DFT results

zinc-blende CdS (space group F-43m), V substituting for Cd, 1 in 16 by HSE06 (remark: doubtful: it includes the strain energy of another functional's geometry) -> ΔE$_{sub}$ -0.08 eV
orthorhombic Si8 Ti1 W2 Zr1 (space group #21) by PBEsol+DMFT -> largest persistent d-electron local moment in the paramagnet 0.080 μ_B, largest instantaneous d-electron local moment 1.635 μ_B
monoclinic Fe7 Ni2 Pt3 (space group #10), O$_\text{i}$ (q = 0), 24-atom cell, from the pure elements by N12 (remark: doubtful: it includes the strain energy of another functional's geometry) -> defect formation enthalpy ΔH$_{f}$ -1.47 eV
orthorhombic Co1 Mn1 Ni1 Pt1 (space group #47), Al$_\text{Pt}$, 1 in 8 by r2SCAN -> cell parameter a 3.718 angstrom, b-axis length 3.647 angstrom, lattice parameter c 3.749 angstrom, avg. dopant–NN distance (12 neighbors) 2.601 angstrom, ΔV/V (per-atom volumes) -1.383 %
3R-YCuO$_{2}$ by optB88-vdW -> calculated widest band gap in the vicinity of the Fermi level 2.606 eV, calculated E$_{gap}$ (HOMO-LUMO) 2.606 eV; vs observed: YCuO2 (phase not stated): optical gap = 3.5 eV
BaRhPdSb2 (space group P4/nmm), (100) surface, 9.4 Å film by r²SCAN+D3(BJ)+SOC -> WF 3.81 eV
Ba3 Pt1 Sr2, (100) slab, about 9 Å thick (on the ordered crystal's own axes), with Rb for the outermost Ba by HSE06 -> WF 2.25 eV
C15 YbRh$_{2}$, Ag$_\text{Rh}$, 1 in 16 by SCAN+rVV10 (remark: 4f moments left out) -> density of states within about 0.4 eV of the Fermi energy 0.844 states/eV per atom, net spin magnetization integrated over the cell 0.009 μ_B, largest local magnetic moment (spin contribution) 0.001 μ_B
stannite-type Cu$_{2}$CdSnTe$_{4}$, Ga$_\text{Cd}$, 1 in 4 by MACE-MPA-0 (machine-learned potential) -> ΔE$_{sub}$ 0.27 eV
Nb2MoCu (space group P4/mmm), W substituting for Mo, 1 in 8 by r2SCAN -> ΔE$_{sub}$ 0.24 eV
tetragonal As2 Zn1 (space group #96), (001) facet, 14.5 Å film by GLLB-SC -> calculated minimum direct energy gap 2.229 eV; vs observed: bulk As2 Zn1 (P21/c): band gap = 0.92 eV
Ge2As2Te5 (space group P-3m1) by r²SCANh -> calculated widest band gap in the vicinity of the Fermi level 0.580 eV, calculated E$_{gap}$ (HOMO-LUMO) 0.580 eV
MgZn3Se2Te2 (space group Pmm2) by PBEsol -> average volume per atom 26.1 Å³/atom
Nb3Si2 (space group P4/mbm), Hf substituting for Nb (6-fold site), 1 in 18 by HSE06 -> density of states within about 0.4 eV of the Fermi energy 0.428 states/eV per atom
rhombohedral Ba2 Cu1 Zn1 (space group #160), (11$\bar{2}$0) facet, 8.9 Å film by HSE06 (remark: doubtful: it includes the strain energy of another functional's geometry) -> surface energy γ 0.46 J/m2
Ni2CuGe4 (space group R-3m), (10-11) surface, 9.8 Å film by BEEF-vdW -> density of states within about 0.2 eV of the Fermi energy 0.337 states/eV per atom
Pb6SnSe2Te5 (space group I4mm), As substituting for Te (site 1 of 5), 4% As by r2SCAN (remark: doubtful: the cells may differ in a second way, such as a distortion that only some of them made, so their differences needn't come from the stated change) -> cell parameter a 4.566 angstrom, lattice parameter c 44.56 angstrom, ΔV/V (per-atom volumes) -0.547 %
hexagonal Br1 La5 Sb3 (space group #193), V$_\text{La}$ (q = 0) (8-fold site), 36-atom cell by BEEF-vdW -> density of states within about 0.4 eV of the Fermi energy 0.876 states/eV per atom
tetragonal Ni3 Ti5 (space group #123), (110) facet, 4.2 Å film by HISS (remark: doubtful: it includes the strain energy of another functional's geometry) -> surface energy γ 1.96 J/m2
monoclinic Pd2 Sr2 Zn3 (space group #12) by HSE06 (remark: doubtful: it includes the strain energy of another functional's geometry) -> formation energy from the elements -0.57 eV/atom
monoclinic Au5 Sb2 Sn2 (space group #12), (010) facet, 4.4 Å film by HSE06 (remark: doubtful: the cells may differ in a second way, such as a distortion that only some of them made, so their differences needn't come from the stated change) -> WF 4.79 eV
GdVO4, (100) film, about 7 Å thick, with Se for the outermost O by HSE06 -> valence band maximum below the vacuum level 6.09 eV
SnHfSe3 (space group P-1), Bi substituting for Hf, 1 in 6 by optB88-vdW (remark: doubtful: it includes the strain energy of another functional's geometry) -> ΔE$_{sub}$ 2.74 eV
NbMoAl6 (space group C2/m), (010) surface, 9.7 Å film by r2SCAN -> WF 4.48 eV
monoclinic Cl4 Ga1 O1 Ta1 (space group #5) by HISS+SOC -> electron effective mass m* 1.09 m0
SrMn2Sb2 (space group P-3m1) by r2SCAN -> calculated widest band gap in the vicinity of the Fermi level 0.443 eV, calculated E$_{gap}$ (HOMO-LUMO) 0.443 eV
monoclinic Al2 Ga3 In1 N6 (space group #5), Si$_\text{N}$ (site 1 of 3), 1 in 18 by r²SCAN+D3(BJ) -> net spin magnetization integrated over the cell 1 μ_B, largest local magnetic moment (spin contribution) 0.210 μ_B
monoclinic Ag1 As3 Sn2 (space group #9), (010) facet, 12.8 Å film by HSE06 -> calculated electronic band gap 0.16 eV
monoclinic Hf1 Mo8 Nb2 (space group #12) by PBEsol -> average volume per atom 16.1 Å³/atom
monoclinic Sr3 Zn11 (space group #12), O$_\text{i}$ (q = 0), 28-atom cell, Sr-rich by TM (remark: doubtful: it includes the strain energy of another functional's geometry) -> defect formation enthalpy ΔH$_{f}$ -3.40 eV
CsMg2Zn2As3 (space group P-4m2), K substituting for Cs, 1 in 4 by PBEsol -> ΔE$_{sub}$ 0.29 eV
cubic Al16 Ir7 Ti6 (space group #225), O$_\text{i}$ (q = 0), 29-atom cell, from the pure elements by r2SCAN (remark: doubtful) -> defect formation enthalpy ΔH$_{f}$ -4.97 eV